First-principles data

When ErPtGe [Pnma, #62] is calculated with r2SCAN, the bulk modulus is 138 GPa.
We ran r2SCAN on ScIn2NpO8 [Cmmm, #65] and found that its nearest neighbours (Np–O) is 2.00 Å, its nearest neighbours (Sc–O) is 2.03 Å and its nearest neighbours (In–O) is 2.10 Å.